Computed values

Formula & Space group & Method & Remark & Result \\
\hline
SrPdZn$_2$ & R3m, #160 & PBEsol & doubtful & Drude plasma energy (along c) 3.542 eV; resistivity times mean free path, ρλ (along c) 23.21 10⁻¹⁶ Ω m² \\
Hf$_3$CN$_2$ & P$\bar{3}$m1, #164 & PBEsol & - & Drude plasma energy (along c) 7.564 eV; resistivity times mean free path, ρλ (mean over directions) 8.460 10⁻¹⁶ Ω m²; resistivity times mean free path, ρλ (in the basal plane) 8.394 10⁻¹⁶ Ω m²; resistivity times mean free path, ρλ (along c) 8.596 10⁻¹⁶ Ω m²; Poisson's ratio (Hill average) 0.221; longitudinal speed of sound in a polycrystal 6.156 km/s \\